First-principles data

With HSE06, we obtain for BiSb3S6 (P2_1/m, monoclinic) a computed least direct gap of 1.51 eV.
With r2SCAN+rVV10, we obtain for Cu2InO4 (I4_1/a, tetragonal) a computed least direct gap of 0.38 eV.
Calculations on La3CdAlS7 (P6_3, hexagonal) with HSE06 yield a computed least direct gap of 3.43 eV and a computed band gap with spin-orbit coupling of 3.32 eV.
With HSE06, we obtain for BaSrInSbO6 (F-43m, cubic) a computed least direct gap of 2.87 eV and a computed band gap with spin-orbit coupling of 2.87 eV.
Calculations on Cd3BeSe4 (I-42m, tetragonal) with HSE06 yield a computed least direct gap of 2.03 eV.
With HSE06, we obtain for Ga2Al4O9 (C2/m) a computed least direct gap of 5.65 eV, a computed band gap with spin-orbit coupling of 5.55 eV, a density of 4.48 g/cm³ and an energy above competing phases of 9 meV/atom.
With HSE06, we obtain for La5Ir2O12 (C2/m, monoclinic) a computed least direct gap of 0.83 eV.
Calculations on CuScSe2 (C2/m, monoclinic) with HSE06 yield a computed least direct gap of 1.60 eV and a computed band gap with spin-orbit coupling of 1.44 eV.
With HSE06, we obtain for Ba(BF4)F (Pmn2_1, orthorhombic) a computed least direct gap of 10.22 eV.
Calculations on rubidium rhodizonate (C2/m, monoclinic) with HSE06 yield a computed least direct gap of 1.42 eV and a computed band gap with spin-orbit coupling of 1.42 eV.
With HSE06, we obtain for AgCu2NbSe4 (P-42m, tetragonal) a computed least direct gap of 2.71 eV, a computed band gap with spin-orbit coupling of 2.12 eV, a density of 5.18 g/cm³ and an energy above competing phases of -6 meV/atom.
With HSE06, we obtain for MgHgCd2Te4 (I-4) a computed least direct gap of 1.55 eV.
Experiment gives MnTa2O6 (columbite, Pbcn) a density of 8.02 g/cm³ (X-ray density). Calculations on manganese tantalate (P4_2/mnm, tetragonal) with HSE06 yield a computed least direct gap of 3.27 eV, a density of 8.02 g/cm³ and an energy above competing phases of 7 meV/atom.
With HSE06, we obtain for BaSrCaMoO6 (F-43m) a computed least direct gap of 3.50 eV and a computed band gap with spin-orbit coupling of 3.43 eV.
Calculations on Al2CS (I-42d, tetragonal) with HSE06 yield a computed least direct gap of 2.51 eV.
Calculations on LaGeSbO6 (P312, trigonal) with HSE06 yield a computed least direct gap of 5.77 eV.